DFT results

ScIn2Ga4AlAs8 [Pm, #6] / PET-OMat-S (machine-learned potential) / mean atomic volume 25.9 Å³/atom
Sc3InGa4O12 [C2/m, #12] / HSE / mean atomic volume 11.1 Å³/atom